DFT results

hexagonal Bi₂Er₆Mn (space group P6̄2m, hexagonal) / r²SCAN+rVV10 (remark: 4f levels left out) / bandgap calculated with spin–orbit coupling (SOC) 0.00 eV
trigonal Cl₉KMn₂Tl₃ (space group P3̄m1, trigonal) / r²SCAN+U+rVV10 / magnetisation μ0M 0.25 T / spin polarisation at the Fermi level 100 %
monoclinic Bi₄Sr₃Zn₂ (space group C2/m, monoclinic) / r²SCAN+rVV10 / DOS at the Fermi level (SOC included) 0.47 per eV per atom
monoclinic C₈H₂Cl₂O₄Zn (space group P2₁/c, monoclinic) / r²SCAN+rVV10 / closest H–C contact distance 1.08 Å / closest C–O contact distance 1.25 Å / nearest-neighbour spacing d(C–C) 1.38 Å / closest C–Cl contact distance 1.72 Å / closest Zn–O contact distance 1.92 Å
tetragonal Au₂Ca₂Sc (space group P4/mbm, tetragonal) / r2SCAN / average Bader volume per Ca atom 14.6 Å^3 / average Bader volume per Sc atom 21.7 Å^3 / average Bader volume per Au atom 36.7 Å^3
monoclinic HfNaO₅P (space group C2/c, monoclinic) / r²SCAN shifted to the HSE06 gap / refractive index extrapolated to infinite wavelength 1.71 / optical permittivity ε_opt 2.94 / n(589 nm) 1.73 / double refraction at long wavelengths 0.120 / birefringence at a wavelength of 589 nm 0.129 / constringence 55
orthorhombic Ge₂ScY (space group Amm2, orthorhombic) / r2SCAN / elastic stiffness C11 169 GPa / elastic stiffness C12 74.1 GPa / elastic stiffness C13 23.4 GPa / elastic stiffness C22 163 GPa / elastic stiffness C23 41.9 GPa / elastic stiffness C33 200 GPa
triclinic C₁₁H₁₄N₂O₃Pt (space group P1̄, triclinic) / r²SCAN+rVV10 / C 2p PDOS per atom integrated over occupied states 2.7 / barycentre of the filled part of the C 2p band referenced to the valence band edge Ev -5.67 eV / O 2p PDOS per atom integrated over occupied states 4.5 / barycentre of the filled part of the O 2p band referenced to the valence band edge Ev -4.69 eV